ZnIr2Sc in #123 / r2SCAN / compression modulus 201 GPa
monoclinic PbTeO3 / r2SCAN / Pb 6s orbital occupancy per atom 1.9 / centroid of the occupied Pb 6s PDOS (E_VBM = 0) -5.23 eV / Pb 6p orbital occupancy per atom 1.0 / centroid of the occupied Pb 6p PDOS (E_VBM = 0) -2.79 eV / Te 5s orbital occupancy per atom 1.3 / centroid of the occupied Te 5s PDOS (E_VBM = 0) -8.12 eV
YPtBi in F-43m / r2SCAN+rVV10 / real dielectric function ε_1(633 nm) 17 / ε_2 at 633 nm 20
V5GeB2 in #140 / r2SCAN / ω_p 2.98 eV / Fermi velocity v_F (rms) 2.98 ×10⁵ m/s / product of resistivity and mean free path 17.1 ×10⁻¹⁶ Ω m² / minimum plasma frequency 2.90 eV / maximum plasma energy ħω_p 3.14 eV / resistivity–mean free path product along the best axis 16.1 ×10⁻¹⁶ Ω m²
Zn6Pt2Rh in #12 / r2SCAN / Rh 4d orbital occupancy per atom 8.8 / occupied Rh 4d band center relative to the Fermi level -2.14 eV / Pt 5d orbital occupancy per atom 9.4 / occupied Pt 5d band center relative to the Fermi level -3.58 eV / Zn 3d orbital occupancy per atom 10 / occupied Zn 3d band center relative to the Fermi level -7.59 eV
C6H10O2S in Pnma / r2SCAN+rVV10 / C 2p orbital occupancy per atom 3.1 / centroid of the occupied C 2p PDOS (E_VBM = 0) -3.67 eV / H 1s orbital occupancy per atom 0.7 / centroid of the occupied H 1s PDOS (E_VBM = 0) -4.30 eV / O 2p orbital occupancy per atom 4.8 / centroid of the occupied O 2p PDOS (E_VBM = 0) -2.65 eV
Pd5MnMg4 in #123 / r2SCAN / cell volume per atom 15.5 Å^3/atom
Ir3Rh5 in #123 / r2SCAN / calculated bandgap energy 0.00 eV